Q³ α-cristobalite SiO2(101) surface (4.9 SiOH nm⁻²), gain peak (mostly the antisymmetric C-H stretch of CH2 bonded to two C) in the infrared difference spectrum (after less before, reacting groups only, field normal to the surface, 20 cm-1 line width) of the step O-H* + SiMe3(NC4H8) → O-SiMe2(NC4H8)* + CH4, computational cell 1.6 nm² in area by r²SCAN+rVV10 (remark: not checked against measurements; the product may have lower forms) => integrated absorption intensity A gained per cell, as for one IR line of equal height 28 km/mol